Formula & Space group & Case & Method & Remark & Lattice thermal conductivity suppression (1 − κ$_{L}$/κ$_{L}$,0) at 300 K [%] & 300 K thermal resistivity rise due to defects [m K/kW] \\
\hline
aluminum arsenide & - & Fe substitutional on Al, defect charge -1, spin moment 4 μ$_{B}$, concentration 1·10²⁰ cm⁻³, neglecting scattering by free electrons and holes & r2SCAN + T-matrix and Boltzmann transport & this method missed its lab check on dopants that give free carriers; the defect's scattering is probably a little low; leaves out scattering by the defect's spin or reorientation & 53 & 11 \\
c-boron phosphide & - & As substitutional on B, 1 × 10²⁰ cm⁻³ defects in the +1 charge state, 1 unpaired electron each, excluding scattering by free carriers & HSE06 (partly with r2SCAN force constants) + T-matrix and Boltzmann transport & the same calculation in r2SCAN missed its lab check on dopants that give free carriers; leaves out scattering by the defect's spin or reorientation; from a small supercell, whose images affect the defect strongly & 70 & 4.4 \\
gallium nitride & - & nitrogen monovacancy (V_N), defects of charge +1 at 1×10²⁰ cm⁻³, no scattering by free electrons or holes, mean over crystal directions & HSE06 (partly with r2SCAN force constants) + T-matrix and Boltzmann transport & the same calculation in r2SCAN missed its lab check on dopants that give free carriers; the defect's scattering is probably a little low; a lower structure may have been missed; this charge state may not be the stable one & 59 & 6.0 \\
corundum (alumina) & - & Ni at an interstitial site, charge state +2, 2 unpaired electrons, free-carrier scattering neglected, defect concentration 1 × 10²⁰ cm⁻³, directionally averaged & PBEsol (partly with r2SCAN force constants) + T-matrix and Boltzmann transport & the same calculation in r2SCAN missed its lab check on dopants that give free carriers; the defect's scattering is probably a little low; leaves out scattering by the defect's spin or reorientation & 22 & 8.0 \\
4H-silicon carbide & - & Te substitutional on C, 1×10²⁰ cm⁻³ defects of charge +2 on quasi-cubic C sites of the 4H lattice, mean over crystal directions, ignoring scattering by free carriers & PBEsol (partly with r2SCAN force constants) + T-matrix and Boltzmann transport & the same calculation in r2SCAN missed its lab check on dopants that give free carriers; the defect's scattering is probably a little low; from a small supercell, whose images affect the defect strongly & 69 & 5.2 \\
aluminum nitride & - & nitrogen monovacancy (V_N), defects of charge +3 at 1×10²⁰ cm⁻³, no scattering by free electrons or holes, mean over crystal directions & PBEsol (partly with r2SCAN force constants) + T-matrix and Boltzmann transport & the same calculation in r2SCAN missed its lab check on dopants that give free carriers; the defect's scattering is probably a little low; a lower structure may have been missed; this charge state may not be the stable one & 60 & 4.8 \\
cubic carbon & Fd$\bar{3}$m & Pd substitutional, q = +2, defect density 1×10²⁰ cm⁻³, without phonon-carrier scattering & HSE06 (partly with r2SCAN force constants) + T-matrix and Boltzmann transport & the same calculation in r2SCAN missed its lab check on dopants that give free carriers; from a small supercell, whose images affect the defect strongly & 78 & 1.3 \\
zinc-blende GeSi & F-43m & Pt on Ge's site, ordered model, neutral, 1e20 defects/cm³ & r2SCAN + T-matrix and Boltzmann transport & this method missed its lab check; rough, as its electronic state depends on the k-points; the real, disordered material conducts heat much less well; rough, as an atom is too loosely held to be harmonic & 86 & 46 \\
magnesium oxide & - & F at an interstitial site, q = -1, defect density 1×10²⁰ cm⁻³, without phonon-carrier scattering & r2SCAN + T-matrix and Boltzmann transport & this method missed its lab check on dopants that give free carriers; the defect's scattering is probably a little low; may not be converged in the phonon mesh & 34 & 9.7 \\
BN & F-43m & interstitial H, neutral, 1 unpaired electron, 1e20 defects/cm³ & HSE06 (partly with r2SCAN force constants) + T-matrix and Boltzmann transport & the same calculation in r2SCAN missed its lab check; leaves out scattering by the defect's spin or reorientation; from a small supercell, whose images affect the defect strongly & 37 & 0.64 \\
zinc-blende AlP & F-43m & Ge on Al's site, charge +1, no free-carrier scattering, 1e20 defects/cm³ & PBEsol (partly with r2SCAN force constants) + T-matrix and Boltzmann transport & the same calculation in r2SCAN missed its lab check on dopants that give free carriers; the defect's scattering is probably a little low & 34 & 6.3 \\
indium nitride & - & Zn substitutional on In, defects of charge -1 at 1×10²⁰ cm⁻³, no scattering by free electrons or holes, mean over crystal directions & HSE06 (partly with r2SCAN force constants) + T-matrix and Boltzmann transport & the same calculation in r2SCAN missed its lab check on dopants that give free carriers; the defect's scattering is probably a little low & 26 & 2.7 \\
diamond cubic Si & Fd-3m & interstitial H, charge +1, no free-carrier scattering, 1e20 defects/cm³ & PBEsol (partly with r2SCAN force constants) + T-matrix and Boltzmann transport & the same calculation in r2SCAN missed its lab check on dopants that give free carriers; rough, as an atom is too loosely held to be harmonic; rough, as it relaxed to another structure than r2SCAN's; that move may be an artifact of one k-point; rough, as its distortion may be an artifact of one k-point & 30 & 3.2 \\
zinc-blende GaAs & F-43m & C on As's site, charge -1, no free-carrier scattering, 1e20 defects/cm³ & PBEsol (partly with r2SCAN force constants) + T-matrix and Boltzmann transport & the same calculation in r2SCAN missed its lab check on dopants that give free carriers; the defect's scattering is probably a little low & 26 & 9.6 \\
cubic BAs & F-43m & F on As's site, charge +1, 1 unpaired electron, F relaxed off the site, no free-carrier scattering, 1e20 defects/cm³ & HSE06 (partly with r2SCAN force constants) + T-matrix and Boltzmann transport & the same calculation in r2SCAN missed its lab check on dopants that give free carriers; leaves out scattering by the defect's spin or reorientation; from a small supercell, whose images affect the defect strongly & 94 & 10 \\
zinc-blende GaP & F-43m & Ti on Ga's site, charge +1, no free-carrier scattering, 1e20 defects/cm³ & HSE06 (partly with r2SCAN force constants) + T-matrix and Boltzmann transport & the same calculation in r2SCAN missed its lab check on dopants that give free carriers; the defect's scattering is probably a little low; from a small supercell, whose images affect the defect strongly & 54 & 10 \\